1. W in Im-3m, carbon atoms inserted at random interstitial positions, defect-to-lattice-site ratio 3.0:100, frozen ions, orientationally averaged: PBEsol + Kubo-Greenwood (remark: not checked against measurements; spin-orbit coupling, which is left out, would probably raise it) ρ_res 19.7 micro-ohm cm, specific residual resistivity of the defects ρ0/c 6.6 μΩ cm per % of sites
2. TaC in Fm-3m, H randomly substituted for C, mean over directions with stationary atoms, defect-to-lattice-site ratio 12.0:100, or 24% of the carbon positions: r2SCAN + Kubo-Greenwood on PBEsol geometries (remark: not checked against measurements) ρ_res 135 micro-ohm cm, specific residual resistivity of the defects ρ0/c 11 μΩ cm per % of sites
3. CuAl2 in I4/mcm, oxygen atoms inserted at random interstitial positions, defect-to-lattice-site ratio 2.9:100, frozen ions, orientationally averaged: r2SCAN + Kubo-Greenwood on PBEsol geometries (remark: not checked against measurements) ρ_res 22.2 micro-ohm cm, specific residual resistivity of the defects ρ0/c 7.8 μΩ cm per % of sites
4. Rh in Fm-3m, randomly placed interstitial B atoms, 12.0 per 100 lattice sites, atoms at rest, averaged over directions: LDA + Kubo-Greenwood on PBEsol geometries (remark: not checked against measurements) ρ_res 16.2 micro-ohm cm, specific residual resistivity of the defects ρ0/c 1.3 μΩ cm per % of sites
5. W5Si3 in I4/mcm, randomly placed Si atoms on W sites, 6.2 per 100 lattice sites, or 10% of the W sites, atoms at rest, averaged over directions: r2SCAN + Kubo-Greenwood on PBEsol geometries (remark: not checked against measurements; spin-orbit coupling, which is left out, would probably raise it) ρ_res 136 micro-ohm cm, specific residual resistivity of the defects ρ0/c 22 μΩ cm per % of sites
6. NiAl in Pm-3m, Al randomly substituted for Ni, mean over directions with stationary atoms, defect-to-lattice-site ratio 11.8:100, or 24% of the nickel positions: LDA + Kubo-Greenwood on PBEsol geometries (remark: not checked against measurements; a cell changed shape, which a film might not allow) ρ_res 41.5 micro-ohm cm, specific residual resistivity of the defects ρ0/c 3.5 μΩ cm per % of sites
7. WSi2 in I4/mmm, randomly placed interstitial O atoms, 3.2 per 100 lattice sites, atoms at rest, averaged over directions: LDA + Kubo-Greenwood on PBEsol geometries (remark: not checked against measurements; over 15% unsure, as the sampled cells differ; the extrapolation to zero broadening is over 20% unsure; the cells have too few levels near the Fermi level for a sure extrapolation; the host has few or slow carriers, so it may be off severalfold) ρ_res 121 micro-ohm cm, specific residual resistivity of the defects ρ0/c 38 μΩ cm per % of sites
8. PtSi in Pnma, oxygen atoms inserted at random interstitial positions, defect-to-lattice-site ratio 12.0:100, frozen ions, orientationally averaged: r2SCAN + Kubo-Greenwood on PBEsol geometries (remark: not checked against measurements; the perfect host distorts too; part may come from the host's own distortion; the lattice partly rebuilt itself on relaxing; a cell changed shape, which a film might not allow; not fully relaxed) ρ_res 284 micro-ohm cm, specific residual resistivity of the defects ρ0/c 24 μΩ cm per % of sites
9. TiSi2 in Fddd, Si randomly substituted for Ti, mean over directions with stationary atoms, defect-to-lattice-site ratio 6.2:100, or 19% of the titanium positions: r2SCAN + Kubo-Greenwood on PBEsol geometries (remark: not checked against measurements; many defects may have changed form on relaxing) ρ_res 102 micro-ohm cm, specific residual resistivity of the defects ρ0/c 16 μΩ cm per % of sites
10. Ni2Si in Pnma, randomly placed Ni atoms on Si sites, 6.2 per 100 lattice sites, or 19% of the Si sites, atoms at rest, averaged over directions: PBEsol + Kubo-Greenwood (remark: not checked against measurements) ρ_res 79.4 micro-ohm cm, specific residual resistivity of the defects ρ0/c 13 μΩ cm per % of sites
11. a-Cu65O35, generated by the melt-quench method, ionic motion neglected: LDA + Kubo-Greenwood on PBEsol geometries (remark: the same calculation in r2SCAN missed its lab check on glasses; the true value may be far higher, owing to localization; a learned potential made the glass) residual dc resistivity 602 micro-ohm cm
12. Co in P63/mmc, hydrogen atoms inserted at random interstitial positions, 6.2 per 100 host sites, ferromagnetic initial configuration, static lattice, directionally averaged, two-current model: r2SCAN + Kubo-Greenwood on PBEsol geometries (remark: not checked against measurements; the extrapolation to zero broadening is over 20% unsure; may be somewhat high, as the method gives the perfect crystal a resistivity too; spin mixing could raise it; functionals differ widely on it; this functional tends to overestimate metals' moments) ρ_res 9.2 micro-ohm cm, specific residual resistivity of the defects ρ0/c 1.5 μΩ cm per % of sites
13. RuAl in Pm-3m, hydrogen atoms inserted at random interstitial positions, defect-to-lattice-site ratio 2.8:100, frozen ions, orientationally averaged: LDA + Kubo-Greenwood on PBEsol geometries (remark: not checked against measurements; the extrapolation to zero broadening is over 20% unsure) ρ_res 2.2 micro-ohm cm, specific residual resistivity of the defects ρ0/c 0.78 μΩ cm per % of sites
14. Ti in P63/mmc, carbon atoms inserted at random interstitial positions, defect-to-lattice-site ratio 6.2:100, frozen ions, orientationally averaged: LDA + Kubo-Greenwood on PBEsol geometries (remark: not checked against measurements) ρ_res 84.4 micro-ohm cm, specific residual resistivity of the defects ρ0/c 14 μΩ cm per % of sites
15. TaN in Fm-3m, randomly placed Al atoms on Ta sites, 2.9 per 100 lattice sites, or 6% of the Ta sites, atoms at rest, averaged over directions: LDA + Kubo-Greenwood on PBEsol geometries (remark: not checked against measurements; unreliable and perhaps mostly an artifact, as the method gives even the perfect crystal a sizable resistivity; the perfect host distorts too; part may come from the host's own distortion) ρ_res 41.3 micro-ohm cm, specific residual resistivity of the defects ρ0/c 14 μΩ cm per % of sites
16. NiSi in Pnma, hydrogen atoms inserted at random interstitial positions, defect-to-lattice-site ratio 12.0:100, frozen ions, orientationally averaged: r2SCAN + Kubo-Greenwood on PBEsol geometries (remark: not checked against measurements; over 15% unsure, as the sampled cells differ; the extrapolation to zero broadening is over 20% unsure) ρ_res 8.8 micro-ohm cm, specific residual resistivity of the defects ρ0/c 0.73 μΩ cm per % of sites
17. ZrSi2 in Cmcm, randomly distributed Zr vacancies, mean over directions with stationary atoms, defect-to-lattice-site ratio 2.9:100, or 9% of the zirconium positions: LDA + Kubo-Greenwood on PBEsol geometries (remark: not checked against measurements) ρ_res 124 micro-ohm cm, specific residual resistivity of the defects ρ0/c 42 μΩ cm per % of sites
18. Ta in Im-3m, randomly placed interstitial O atoms, 12.0 per 100 lattice sites, atoms at rest, averaged over directions: r2SCAN + Kubo-Greenwood on PBEsol geometries (remark: not checked against measurements) ρ_res 67.3 micro-ohm cm, specific residual resistivity of the defects ρ0/c 5.6 μΩ cm per % of sites
19. Ru2Al3 in I4/mmm, randomly placed Ru atoms on Al sites, 12.0 per 100 lattice sites, or 20% of the Al sites, atoms at rest, averaged over directions: r2SCAN + Kubo-Greenwood on PBEsol geometries (remark: not checked against measurements; run without spin, though such a defect may be magnetic; a cell changed shape, which a film might not allow) ρ_res 247 micro-ohm cm, specific residual resistivity of the defects ρ0/c 21 μΩ cm per % of sites
20. HfN in Fm-3m, Al randomly substituted for Hf, mean over directions with stationary atoms, defect-to-lattice-site ratio 12.0:100, or 24% of the hafnium positions: r2SCAN + Kubo-Greenwood on PBEsol geometries (remark: not checked against measurements) ρ_res 76.2 micro-ohm cm, specific residual resistivity of the defects ρ0/c 6.3 μΩ cm per % of sites
21. TaSi2 in P6222, randomly distributed Si vacancies, mean over directions with stationary atoms, defect-to-lattice-site ratio 5.8:100, or 9% of the silicon positions: LDA + Kubo-Greenwood on PBEsol geometries (remark: not checked against measurements) ρ_res 165 micro-ohm cm, specific residual resistivity of the defects ρ0/c 28 μΩ cm per % of sites
22. TiAl in P4/mmm, randomly distributed Ti vacancies, mean over directions with stationary atoms, defect-to-lattice-site ratio 11.8:100, or 24% of the titanium positions: PBEsol + Kubo-Greenwood (remark: not checked against measurements; the lattice partly rebuilt itself on relaxing; a cell changed shape, which a film might not allow; not fully relaxed) ρ_res 200 micro-ohm cm, specific residual resistivity of the defects ρ0/c 17 μΩ cm per % of sites
23. Al3Ni in Pnma, chemical (antisite) disorder, LRO parameter 0.75, ordered = 1, random = 0, no phonons, orientation-averaged: PBEsol + Kubo-Greenwood (remark: not checked against measurements) ρ_res 57.5 micro-ohm cm
24. IrSi in Pnma, oxygen atoms inserted at random interstitial positions, defect-to-lattice-site ratio 6.0:100, frozen ions, orientationally averaged: PBEsol + Kubo-Greenwood (remark: not checked against measurements; the true value may be far higher, owing to localization; part may come from the host's own distortion) ρ_res 285 micro-ohm cm, specific residual resistivity of the defects ρ0/c 48 μΩ cm per % of sites
25. Al3Sc in Pm-3m, randomly distributed Al vacancies, mean over directions with stationary atoms, defect-to-lattice-site ratio 5.8:100, or 8% of the aluminum positions: PBEsol + Kubo-Greenwood (remark: not checked against measurements) ρ_res 68.7 micro-ohm cm, specific residual resistivity of the defects ρ0/c 12 μΩ cm per % of sites
26. a-Al3Ir, generated by the melt-quench method, ionic motion neglected: LDA + Kubo-Greenwood on PBEsol geometries (remark: the same calculation in r2SCAN missed its lab check on glasses; a learned potential made the glass) residual dc resistivity 210 micro-ohm cm
27. Al3Ti in I4/mmm, randomly distributed Al vacancies, D0₂₂ structure, 12.0 defects per 100 lattice sites, i.e. 16% of the Al sublattice, static lattice, directionally averaged: LDA + Kubo-Greenwood on PBEsol geometries (remark: not checked against measurements; the lattice partly rebuilt itself on relaxing; a cell changed shape, which a film might not allow; not fully relaxed) ρ_res 148 micro-ohm cm, specific residual resistivity of the defects ρ0/c 12 μΩ cm per % of sites
28. a-HfSi2, generated by the melt-quench method, ionic motion neglected: r2SCAN + Kubo-Greenwood on PBEsol geometries (remark: this method missed its lab check on glasses; such Si-rich glasses come out far too low; a learned potential made the glass) residual dc resistivity 163 micro-ohm cm
29. Cu in Fm-3m, P randomly substituted for Cu, defect-to-lattice-site ratio 12.0:100, frozen ions, orientationally averaged: LDA + Kubo-Greenwood on PBEsol geometries (remark: not checked against measurements) ρ_res 63.3 micro-ohm cm, specific residual resistivity of the defects ρ0/c 5.3 μΩ cm per % of sites
30. VSi2 in P6222, randomly distributed V vacancies, mean over directions with stationary atoms, defect-to-lattice-site ratio 12.2:100, or 37% of the vanadium positions: r2SCAN + Kubo-Greenwood on PBEsol geometries (remark: not checked against measurements; the host has few or slow carriers, so it may be off severalfold) ρ_res 208 micro-ohm cm, specific residual resistivity of the defects ρ0/c 17 μΩ cm per % of sites
31. NiSi2 in Fm-3m, randomly placed P atoms on Si sites, 5.8 per 100 lattice sites, or 9% of the Si sites, atoms at rest, averaged over directions: r2SCAN + Kubo-Greenwood on PBEsol geometries (remark: not checked against measurements) ρ_res 30.2 micro-ohm cm, specific residual resistivity of the defects ρ0/c 5.2 μΩ cm per % of sites
32. RhSi in Pnma, Si randomly substituted for Rh, mean over directions with stationary atoms, defect-to-lattice-site ratio 12.0:100, or 24% of the rhodium positions: r2SCAN + Kubo-Greenwood on PBEsol geometries (remark: not checked against measurements; the host has few or slow carriers, so it may be off severalfold; a cell changed shape, which a film might not allow) ρ_res 286 micro-ohm cm, specific residual resistivity of the defects ρ0/c 24 μΩ cm per % of sites